DFT results

crystal & symmetry & case & method & remark & result \\
\hline
CsCuF$_{6}$Fe & #15 & - & PBE+U & - & net magnetic moment μ 0.00 μB/atom \\
LiO$_{2}$Sb & #51 & under biaxial strain of +1% in the (001) plane & PET-OMAD-S+D3(BJ) (machine-learned potential) & doubtful: it relaxed to a cell whose proportions differ from the given one's by over 8% & mean atomic volume 12.1 Å3/atom \\